Simulation summary

amorphous In-Ga-Zn oxide (In:Ga:Zn = 2:1:1), O atom (bonded to 2 In and 1 Ga; 2.61 Å from the defect) at interstitial H (charge -1; as H on metal; nearest metals In at 1.8 Å, In at 2.1 Å, In at 2.8 Å, Ga at 3.1 Å and In at 3.2 Å); HSE06 on r2SCAN geometries (remark: such values missed their lab check; a learned potential made the glass; usually not the lowest form at this charge); electric quadrupole coupling constant C_Q of the O-17 nucleus: 5.20 MHz
amorphous phase of In-Ga-Zn-O with 1:4:1 cation stoichiometry, O atom (bonded to 3 Ga at 1.82 to 1.97 Å), quenched sample no. 6, free of defects; HSE06 on r2SCAN geometries (remark: such values missed their lab check; a learned potential made the glass); electric quadrupole coupling constant C_Q of the O-17 nucleus: 5.63 MHz
gallium zinc oxide (amorphous, 5 Ga per 1 Zn), O atom (bonded to 3 Ga; 2.88 Å from the defect) at an O vacancy holding two H (charge +2; as one H on metal and a hydroxyl; the missing O was bonded to 2 Ga and 1 Zn; nearest metals Ga at 1.8 Å, Ga at 2.1 Å, Zn at 2.5 Å, Ga at 2.9 Å and Ga at 3.1 Å); LAK on r2SCAN geometries (remark: such values missed their lab check; a learned potential made the glass); electric quadrupole coupling constant C_Q of the O-17 nucleus: 5.47 MHz
indium zinc oxide (amorphous, 1 In per 3 Zn), O atom (bonded to 2 In and 2 Zn at 1.95 to 2.32 Å), quenched sample no. 5, free of defects; HSE06 on r2SCAN geometries (remark: such values missed their lab check; a learned potential made the glass); electric quadrupole coupling constant C_Q of the O-17 nucleus: 2.81 MHz
indium gallium oxide (amorphous, 2 In per 1 Ga), O atom (bonded to 4 In; 2.73 Å from the defect) at an O vacancy holding two H (charge +2; as one H on metal and a hydroxyl; the missing O was bonded to 4 In; nearest metals In at 2.1 Å, In at 2.2 Å, In at 2.5 Å, In at 2.6 Å and Ga at 3.6 Å); HSE06 on r2SCAN geometries (remark: such values missed their lab check; a learned potential made the glass); electric quadrupole coupling constant C_Q of the O-17 nucleus: -2.92 MHz
glassy InGaZnO₄, O atom (bonded to 1 In, 1 Ga and 2 Zn; 2.86 Å from the defect) at an O vacancy with one H 2.3 Å away (charge +1; as H on metal; the missing O was bonded to 1 In, 1 Ga and 2 Zn; the metals nearest to the vacant site are Ga at 2.0 Å, Zn at 2.2 Å, Zn at 2.4 Å, In at 3.0 Å and Ga at 3.1 Å); r2SCAN (remark: such values missed their lab check; a learned potential made the glass); electric quadrupole coupling constant C_Q of the O-17 nucleus: 3.12 MHz; electric field gradient asymmetry parameter: 0.62
indium gallium oxide (amorphous, 1 In per 5 Ga), O atom (bonded to 1 In and 2 Ga at 1.83 to 2.10 Å), quenched sample no. 4, free of defects; r2SCAN (remark: such values missed their lab check; a learned potential made the glass); electric quadrupole coupling constant C_Q of the O-17 nucleus: 5.72 MHz; electric field gradient asymmetry parameter: 0.33
indium zinc oxide (amorphous, 1 In per 5 Zn), O atom (bonded to 2 In and 2 Zn at 1.91 to 2.28 Å), quenched sample no. 5, free of defects; HSE06 on r2SCAN geometries (remark: such values missed their lab check; a learned potential made the glass); electric quadrupole coupling constant C_Q of the O-17 nucleus: -1.64 MHz
amorphous phase of In-Ga-Zn-O with 3:2:1 cation stoichiometry, O atom (bonded to 2 In and 1 Ga; 3.32 Å from the defect) at an O vacancy holding one H (charge -1; as H on metal; the missing O was bonded to 1 In, 1 Ga and 2 Zn; nearest metals Ga at 1.8 Å, Zn at 2.1 Å, In at 2.4 Å, Zn at 2.7 Å and Ga at 3.2 Å); r2SCAN (remark: such values missed their lab check; a learned potential made the glass; it may ionize in a larger cell; metals trap two of the electrons, and in HSE06 such forms are almost never as stable as charge +1); electric quadrupole coupling constant C_Q of the O-17 nucleus: 3.96 MHz; electric field gradient asymmetry parameter: 0.43
amorphous phase of In-Ga-Zn-O with 1:2:1 cation stoichiometry, O atom (bonded to 2 In, 1 Ga and 1 Zn; to 2 In and 1 Ga without the defect; 2.64 Å from the defect) at interstitial H (charge -1; as H on metal; nearest metals In at 1.7 Å, Ga at 2.5 Å, Ga at 3.1 Å, Ga at 3.1 Å and In at 3.2 Å); r2SCAN (remark: such values missed their lab check; a learned potential made the glass; usually not the lowest form at this charge); electric quadrupole coupling constant C_Q of the O-17 nucleus: 3.98 MHz; electric field gradient asymmetry parameter: 0.47
amorphous In-Ga-Zn oxide (In:Ga:Zn = 3:1:1), O atom (bonded to 3 In and 1 Zn; 3.24 Å from the defect) at interstitial H (charge -1; as a hydroxyl; nearest metals Zn at 2.5 Å, Ga at 2.7 Å, In at 2.7 Å, Zn at 2.7 Å and In at 2.9 Å); HSE06 on r2SCAN geometries (remark: such values missed their lab check; a learned potential made the glass; it may ionize in a larger cell; metals trap two of the electrons, and in HSE06 such forms are almost never as stable as charge +1); electric quadrupole coupling constant C_Q of the O-17 nucleus: -3.68 MHz
gallium zinc oxide (amorphous, 1 Ga per 1 Zn), O atom (neighbours Ga at 1.79 Å (which has 4 O), Ga at 1.84 Å (4 O), Zn at 2.00 Å (5 O); 3.18 Å from the defect) at an O vacancy holding one H (charge +1; as H on metal; the missing O was bonded to 2 Ga and 1 Zn; nearest metals Ga at 1.8 Å, Zn at 2.1 Å, Ga at 2.8 Å, Zn at 2.9 Å and Ga at 3.2 Å); HSE06 on r2SCAN geometries (remark: such values missed their lab check; a learned potential made the glass); electric quadrupole coupling constant C_Q of the O-17 nucleus: 5.67 MHz; electric field gradient asymmetry parameter: 0.60
gallium zinc oxide (amorphous, 1 Ga per 2 Zn), O atom (bonded to 1 Ga and 2 Zn at 1.84 to 1.86 Å), quenched sample no. 5, free of defects; r2SCAN (remark: such values missed their lab check; a learned potential made the glass); electric quadrupole coupling constant C_Q of the O-17 nucleus: 5.50 MHz; electric field gradient asymmetry parameter: 0.06
indium zinc oxide (amorphous, 1 In per 2 Zn), O atom (bonded to 1 In and 3 Zn; 3.04 Å from the defect) at interstitial H (charge +1; as a hydroxyl; nearest metals Zn at 2.2 Å, In at 2.5 Å, In at 2.7 Å, Zn at 2.8 Å and Zn at 2.9 Å); r2SCAN (remark: such values missed their lab check; a learned potential made the glass); electric quadrupole coupling constant C_Q of the O-17 nucleus: -2.24 MHz; electric field gradient asymmetry parameter: 0.73
indium zinc oxide (amorphous, 2 In per 1 Zn), O atom (bonded to 3 In and 1 Zn; 3.81 Å from the defect) at interstitial H (charge -1; as a hydroxyl; nearest metals Zn at 2.5 Å, Zn at 2.6 Å, Zn at 2.6 Å, In at 2.7 Å and In at 2.8 Å); HSE06 on r2SCAN geometries (remark: such values missed their lab check; a learned potential made the glass; it may ionize in a larger cell; metals trap two of the electrons, and in HSE06 such forms are almost never as stable as charge +1); electric quadrupole coupling constant C_Q of the O-17 nucleus: -1.90 MHz
indium gallium oxide (amorphous, 1 In per 1 Ga), O atom (bonded to 1 In and 2 Ga; 2.82 Å from the defect) at an O vacancy holding one H (charge -1; as H on metal; the missing O was bonded to 1 In and 3 Ga; nearest metals In at 1.5 Å, Ga at 1.7 Å, Ga at 2.1 Å, Ga at 2.7 Å and Ga at 3.0 Å); r2SCAN (remark: such values missed their lab check; a learned potential made the glass; metals trap two of the electrons, and in HSE06 such forms are almost never as stable as charge +1; includes a lasting rearrangement of the glass); electric quadrupole coupling constant C_Q of the O-17 nucleus: 6.27 MHz; electric field gradient asymmetry parameter: 0.19
glassy In₂O₃, O atom (of a hydroxyl; neighbours In at 2.22 Å (which has 6 O), In at 2.25 Å (6 O), In at 2.27 Å (6 O); H at 0.985 Å; 0.98 Å from the defect) at interstitial H (charge +1; as a hydroxyl; nearest metals In at 2.4 Å, In at 2.7 Å, In at 2.8 Å, In at 2.9 Å and In at 3.7 Å); LAK on r2SCAN geometries (remark: such values missed their lab check; a learned potential made the glass); electric quadrupole coupling constant C_Q of the O-17 nucleus: -4.78 MHz; electric field gradient asymmetry parameter: 0.23
indium gallium oxide (amorphous, 1 In per 2 Ga), O atom (bonded to 2 In and 2 Ga; 3.70 Å from the defect) at interstitial H (charge -1; as a hydroxyl; nearest metals Ga at 2.4 Å, Ga at 2.5 Å, Ga at 2.6 Å, Ga at 2.6 Å and In at 2.8 Å); HSE06 on r2SCAN geometries (remark: such values missed their lab check; a learned potential made the glass; metals trap two of the electrons, and in HSE06 such forms are almost never as stable as charge +1; includes a lasting rearrangement of the glass); electric quadrupole coupling constant C_Q of the O-17 nucleus: -2.85 MHz
indium zinc oxide (amorphous, 1 In per 1 Zn), O atom (bonded to 2 In and 2 Zn at 2.01 to 2.28 Å), quenched sample no. 6, free of defects; HSE06 on r2SCAN geometries (remark: such values missed their lab check; a learned potential made the glass); electric quadrupole coupling constant C_Q of the O-17 nucleus: 1.73 MHz
amorphous Ga-Zn oxide (Ga:Zn = 1:5), O atom (bonded to 1 Ga and 2 Zn; 2.83 Å from the defect) at interstitial H (charge +1; as a hydroxyl; nearest metals Zn at 2.5 Å, Ga at 2.5 Å, Zn at 2.5 Å, Zn at 2.6 Å and Zn at 2.7 Å); LAK on r2SCAN geometries (remark: such values missed their lab check; a learned potential made the glass); electric quadrupole coupling constant C_Q of the O-17 nucleus: 3.90 MHz
amorphous phase of In-Ga-Zn-O with 5:1:3 cation stoichiometry, O atom (bonded to 2 In and 2 Zn; 3.38 Å from the defect) at an O vacancy (charge 0; the missing O was bonded to 4 In; nearest metals In at 1.8 Å, In at 1.9 Å, In at 1.9 Å, In at 3.6 Å and In at 3.7 Å); LAK on r2SCAN geometries (remark: such values missed their lab check; a learned potential made the glass; the sign means little, as η is near 1); electric quadrupole coupling constant C_Q of the O-17 nucleus: -1.27 MHz
amorphous In-Ga oxide (In:Ga = 3:1), O atom (bonded to 4 In; to 3 In without the defect; 3.30 Å from the defect) at an O vacancy (charge +2; the missing O was bonded to 2 In and 1 Ga; nearest metals Ga at 2.0 Å, In at 2.5 Å, In at 3.0 Å, In at 3.2 Å and Ga at 3.4 Å); HSE06 on r2SCAN geometries (remark: such values missed their lab check; a learned potential made the glass; includes a lasting rearrangement of the glass); electric quadrupole coupling constant C_Q of the O-17 nucleus: 3.16 MHz
amorphous phase of In-Ga-Zn-O with 1:3:6 cation stoichiometry, O atom (bonded to 1 In and 2 Ga; 2.00 Å from the defect) at interstitial H (charge +1; as a hydroxyl; nearest metals Zn at 2.3 Å, Ga at 2.5 Å, Ga at 2.6 Å, Zn at 2.7 Å and Ga at 3.1 Å); HSE06 on r2SCAN geometries (remark: such values missed their lab check; a learned potential made the glass); electric quadrupole coupling constant C_Q of the O-17 nucleus: 4.24 MHz
amorphous Ga2O3, O atom (bonded to 3 Ga; 3.46 Å from the defect) (the lower in coupling of 2 such) at an O vacancy (charge +2; the missing O was bonded to 3 Ga; nearest metals Ga at 1.6 Å, Ga at 2.0 Å, Ga at 2.1 Å, Ga at 3.6 Å and Ga at 3.6 Å); LAK on r2SCAN geometries (remark: such values missed their lab check; a learned potential made the glass; includes a lasting rearrangement of the glass); electric quadrupole coupling constant C_Q of the O-17 nucleus: 5.67 MHz